Simulation summary

r2SCAN run on a-InGaZnO4, O atom (bonded to 1 In and 2 Ga; to 2 Ga and 1 Zn without the defect; 3.87 Å from the defect) at interstitial H (charge -1; as a hydroxyl; nearest metals Zn at 2.2 Å, Ga at 2.4 Å, Ga at 2.6 Å, In at 2.7 Å and Ga at 3.1 Å) (remark: such values missed their lab check; a learned potential made the glass; the structure isn't a minimum in HSE06; metals trap two of the electrons, and in HSE06 such forms are almost never as stable as charge +1; includes a lasting rearrangement of the glass) finished: quadrupole coupling C_Q of ¹⁷O = 3.94 MHz, field-gradient asymmetry η = 0.60
LAK on r2SCAN geometries run on a-InGaZnO (In:Ga:Zn = 1:1:2), O atom (bonded to 1 Ga and 2 Zn; 1.91 Å from the defect) at interstitial H (charge -1; as a hydroxyl; nearest metals Ga at 2.5 Å, In at 2.7 Å, Ga at 2.8 Å, In at 3.0 Å and Zn at 3.1 Å) (remark: such values missed their lab check; a learned potential made the glass; the structure isn't a minimum in HSE06; metals trap two of the electrons, and in HSE06 such forms are almost never as stable as charge +1; includes a lasting rearrangement of the glass) finished: quadrupole coupling C_Q of ¹⁷O = 2.61 MHz